Calculated properties

| crystal | system | method | remark | enthalpy at 298 K relative to the separated reactants [kJ/mol] |
|---|---|---|---|---|
| product complex of the vapor-phase ligand redistribution InHF2 + SiH4 → InH2F + SiH3F | multiplicity: singlet | PW6B95-D3(BJ)//ωB97X-D3(BJ) | not checked against measurements | -110.4 |
| reactant complex of the gas-phase insertion Ni(tmeda)Cl2 + SiF2 → Ni(SiClF2)(tmeda)Cl | triplet; tmeda: tetramethylethylenediamine | r2SCAN-D4//ωB97X-D3(BJ) | not checked against measurements | -119.1 |
| reactant adduct in the vapor-phase ligand-exchange step Nb(CH3)F4 + Al(CH3)3 → Nb(CH3)2F3 + Al(CH3)2F | multiplicity: singlet | PW6B95-D3(BJ)//ωB97X-D3(BJ) | not checked against measurements | -46.2 |
| product complex of the gas-phase abstraction Ti(N(CH3)2)3Cp + OH → Ti(CH3NCH2)(N(CH3)2)2Cp + H2O | doublet state | PBE0-D3(BJ)//ωB97X-D3(BJ) | not checked against measurements | -183.1 |